Calculated properties

| compound | system | functional | remark | result |
|---|---|---|---|---|
| Si dangling bond (backed by three C) with N in place of the Si near the interface of SiO2 on the polar faces of 4H-SiC (model 3) | 0.7 Å from the SiO₂/4H-SiC(0001) Si-face interface (interface 1), on the 4H-SiC side | HISS | one site in one model; not checked against measurements | passivation reaction energy (negative if exothermic) exchanging atoms with N2 molecules and Si (Fermi level at mid-gap of 4H-SiC) 3.36 eV |
| amorphous In-Ga-Zn oxide (In:Ga:Zn = 1:1:2) | Zn atom (bonded to 4 O; 3.67 Å from the defect) at interstitial H (charge +1; as a hydroxyl; nearest metals Zn at 2.3 Å, Zn at 2.4 Å, Ga at 2.8 Å, Zn at 3.1 Å and Ga at 3.2 Å) | LAK on r²SCAN geometries | such values missed their lab check; a learned potential made the glass | ⁶⁷Zn quadrupolar coupling constant C_Q 30.7 MHz |
| reaction Ru(CH2CHCHCH2)(PhEt)* → Ru(cyclo[C(CH2CH2)CHCHCHCHCH])(CH2CHCHCH2)* + H* on Ru(10-15) precovered with 5.9 CO per nm² | 1.69 nm² cell, PhEt: ethylbenzene | optB88-vdW//rev-vdW-DF2 | the same calculation in rev-vdW-DF2 missed its lab check on clean surfaces' barriers; any barrier to entering the layer is left out | transition-state energy relative to the gas-phase reactant -2.72 eV |
| aluminium nitride (AlN) | pair made of Mg incorporated on the Al sublattice and Be incorporated on the Al sublattice, charge 0, spin 1, about C1 symmetry, nucleus: Al with 4 N at 1.87 to 1.90 Å, 1.88 Å from the atom with the most spin | r²SCAN on HSE06 geometries | - | ²⁷Al quadrupolar coupling constant 4.50 MHz; Voronoi spin population of the atom -0.003 electrons |